Simulation summary

Li4Cs2Br3Cl3 in I222, #23 was studied in HSE06, where its calculated VBM–CBM gap equals 6.12 eV.

Ga2AgCuBr8 in C2, #5 was studied in r2SCAN, where its atomic volume equals 31.8 A^3/atom.